DFT results

| compound | space group | method | result |
|---|---|---|---|
| Cu3Ba7H17 | P31c, No. 159 | r2SCAN meta-GGA | mean Bader effective charge Q_B of Ba 1.43 e; mean Bader effective charge Q_B of Cu 0.09 e; mean Bader effective charge Q_B of H -0.60 e |
| Zr6BCl14 | Cmce, No. 64 | r2SCAN meta-GGA | mean Bader effective charge Q_B of Zr 1.98 e; mean Bader effective charge Q_B of B -2.30 e; mean Bader effective charge Q_B of Cl -0.68 e |
| Mo5N6 | P63/mcm, No. 193 | r2SCAN meta-GGA | mean Bader effective charge Q_B of Mo 1.62 e; mean Bader effective charge Q_B of N -1.35 e |
| NaPdPSe4 | I4/mcm | r2SCAN+rVV10 | mean Bader effective charge Q_B of Na 0.87 e; mean Bader effective charge Q_B of Pd 0.20 e; mean Bader effective charge Q_B of P 0.50 e; mean Bader effective charge Q_B of Se -0.39 e |
| InSiSe3 | P-31m, No. 162 | r2SCAN+rVV10 | mean Bader effective charge Q_B of In 1.20 e; mean Bader effective charge Q_B of Si 1.66 e; mean Bader effective charge Q_B of Se -0.95 e |
| rhombohedral NdAl3B4O12 | - | r2SCAN meta-GGA | mean Bader effective charge Q_B of Nd 2.28 e; mean Bader effective charge Q_B of Al 2.61 e; mean Bader effective charge Q_B of B 2.43 e; mean Bader effective charge Q_B of O -1.65 e |
| BeHBr | Cmc21, No. 36 | r2SCAN+rVV10 | mean Bader effective charge Q_B of Be 1.68 e; mean Bader effective charge Q_B of H -0.86 e; mean Bader effective charge Q_B of Br -0.82 e |
| VF4 | Pnnm, No. 58 | r2SCAN+U+rVV10 | mean Bader effective charge Q_B of V 2.43 e; mean Bader effective charge Q_B of F -0.61 e |
| Co4V3B7 | Cmcm, No. 63 | r2SCAN meta-GGA | mean Bader effective charge Q_B of V 1.34 e; mean Bader effective charge Q_B of Co -0.05 e; mean Bader effective charge Q_B of B -0.55 e |
| Rh2CsF7 | C2/c, No. 15 | r2SCAN meta-GGA | mean Bader effective charge Q_B of Cs 0.95 e; mean Bader effective charge Q_B of Rh 1.68 e; mean Bader effective charge Q_B of F -0.62 e |
| ScNb | P21/m | r2SCAN meta-GGA | mean Bader effective charge Q_B of Sc 1.22 e; mean Bader effective charge Q_B of Nb -1.22 e |
| AlIn2Ti5 | I4/mmm, No. 139 | r2SCAN meta-GGA | mean Bader effective charge Q_B of Ti 0.57 e; mean Bader effective charge Q_B of In -0.84 e; mean Bader effective charge Q_B of Al -1.19 e |